the study of a defect (r²SCAN, against HSE06's band edges) predicts that a substitutional Cd impurity at the In site in In<sub>6</sub>WO<sub>12</sub> (space group R-3) has a defect formation energy for a midgap Fermi level, minimized over the allowed atomic chemical potentials of 1.57 eV.